At the ωB97X-D3(BJ) level, gaseous V(tBu)Cl3 (name: (tert-butyl)trichlorovanadium) shows a q$_{Hirshfeld}$(V) of 0.31 e, a tBu group charge (Hirshfeld) of 0.19 e, a lowest Cl Hirshfeld atomic charge of -0.18 e, a maximum Hirshfeld atomic charge q$_{max}$(Cl) of -0.15 e, a spin population (Hirshfeld) of the vanadium atom of 1.01 and a tert-butyl ligand spin population (Hirshfeld) of -0.09.
At the binary-encounter-Bethe (BEB) theory on G0W0 levels//ωB97X-D3(BJ) level, gaseous PGMEA (name: 1-methoxy-2-propyl acetate) (remark: this method missed its lab check) shows a maximum total electron-impact ionization cross section of 20.7 Å².
According to PBEsol on r²SCAN geometries, Ni-site Zn in amorphous Ni$_{55}$W$_{45}$ (arithmetic mean over sites) (remark: not checked against measurements; a learned potential made the glass) has a substitutional formation energy referenced to bulk Zn and bulk Ni of 0.33 eV.
At the HSE06 level, Al-site Ga paired with a N monovacancy in wurtzite aluminium nitride (charge 0, spin 1/2, about C1 symmetry, nucleus: N with 3 Al at 1.86 to 1.87 Å and 1 Ga at 1.99 Å, 1.99 Å from the atom with the most spin) shows an a$_{iso}$(¹⁴N) of 25.3 MHz, a ¹⁴N anisotropic hyperfine constant b (A∥ = a + 2b) of 3.11 MHz, a ¹⁴N quadrupole coupling constant e²qQ/h of 0.90 MHz, a η of 0.15, a ∫(ρ↑ − ρ↓) dV over the atom's Voronoi cell of 0.067 electrons and a s-orbital spin population in the atom's PAW sphere of 0.009 electrons.